Formula & Symmetry & System & Theory & Result \\
\hline
HfTaN2 & P-6m2 & - & PET-OMat-S (machine-learned potential) & V/N 11.1 Å3/atom \\
β-magnesium dichloride & - & isolated sheet, 3 layers & rev-vdW-DF2 & E$_{vac}$ − E$_{CBM}$ 2.59 eV \\